DFT results

Within HSE06-D3(BJ)//r2SCAN+rVV10, the reaction O-[C3H9Si]* + MoO2Cl2 → O-MoOCl2(O[C3H9Si])* at a full inhibitor layer of hexamethyldisilazane (bound by SiMe3(NHSiMe3) + H* → SiC3H9* + SiC3H11N; 2.8 per nm²) on amorphous SiO₂ surface bearing 4.1 OH groups per nm² (in-plane cell area 1.45 nm²) (remark: not checked against measurements; one patch of a glass that a learned potential made; the slab has a lower form) is found to have a transition-state energy relative to the separated reactants of 1.06 eV, an E_TS − E_IS, with the adsorbed state as initial state (IS) of 1.61 eV and a reaction energy before product desorption, relative to the separated reactants of -0.41 eV.